First-principles data

- Li2Sr2AlP3O12 [P21/c, no. 14]: r²SCAN VB1–VB2 splitting 0.00 eV
- C8H12Br4 [P21/c, no. 14]: r2SCAN+rVV10 VB1–VB2 splitting 0.00 eV